First-principles data

At the r2SCAN-D4//PBE0-D3(BJ) level, the gas-phase reaction Ge(NHtBu)4 → Ge(NH2)(NHtBu)3 + Me2C=CH2 (remark: not checked against measurements) shows a Δ‡H at 298 K (one step) of 255.9 kJ mol⁻¹.
At the PBE0-D3(BJ)//ωB97X-D3(BJ) level, the gas-phase reaction Hf(CH3O)3Cp + SiH(NH2)3 → HfH(CH3O)3 + Si(NH2)3(cyclo[CHCHCHCHCH]) (second reactant: a molecular model of a hydride on nitride; surface modeled: silicon nitride) (remark: not checked against measurements; the saddle lies below the separated products; another of the model's groups binds in the highest saddle, which may lie too low) shows an enthalpy of activation at 298 K (singlet pathway, from separated reactants) of 87.9 kJ mol⁻¹.
At the PBE0-D3(BJ) level, the gas-phase reaction TaI5 + H2O → TaI4(OH) + HI (remark: not checked against measurements; the barrier from the reactants' complex may be much higher) shows a H_TS − ΣH(separated reactants) at 298 K, one step of 14.1 kJ mol⁻¹ and an entropy of activation at 298 K and 1 bar (elementary step, from separated reactants) of -144 J/(mol K).
According to PW6B95-D3(BJ)//ωB97X-D3(BJ), the gas-phase reaction Ru(EtCp)2 + C6H5OH → Ru(OC6H5)(EtCp) + EtCpH (second reactant: a molecular model of a phenolic hydroxyl; surface modeled: an oxidised carbon mask, or a resist; EtCpH: 1-ethylcyclopentadiene) (remark: not checked against measurements; the saddle lies below the separated products) has an enthalpy of activation at 298 K (singlet pathway, from separated reactants) of 185.4 kJ mol⁻¹.
According to PW6B95-D3(BJ)//ωB97X-D3(BJ), the O-transfer channel of the gas-phase MoO₂Br₂ + CO reaction leading to MoOBr₂ + CO₂ (remark: the same calculation in ωB97M-V missed its lab check on activation energies) has an enthalpy of activation at 298 K (singlet pathway, from separated reactants) of 112.5 kJ mol⁻¹.
According to PBE0-D3(BJ)//ωB97X-D3(BJ), the gas-phase abstraction MoH2Cp2 + O → MoHCp2 + OH (remark: the same calculation in ωB97M-V missed its lab check on activation energies) has an enthalpy of activation at 298 K (triplet pathway, from separated reactants) of -125.5 kJ mol⁻¹.
According to PBE0-D3(BJ)//ωB97X-D3(BJ), gas-phase ligand exchange between MoOCl₃ and SiH₂I₂ to form MoOCl₂I and SiH₂ClI (remark: not checked against measurements) has an enthalpy of the doublet transition state relative to the separated reactants at 298 K of 12.5 kJ mol⁻¹.
At the ωB97M-V//PBE0-D3(BJ) level, the gas-phase reaction SiH3(nBu) → SiH2 + butane (remark: this method missed its lab check) shows a Δ‡H at 298 K (one step) of 293.1 kJ mol⁻¹, a one-step Gibbs energy of the transition state relative to the reactants at 298 K and 1 bar of 290 kJ mol⁻¹, a one-step Gibbs energy of the transition state relative to the reactants at 500 K and 1 bar of 289 kJ mol⁻¹ and a one-step Gibbs energy of the transition state relative to the reactants at 700 K and 1 bar of 288 kJ mol⁻¹.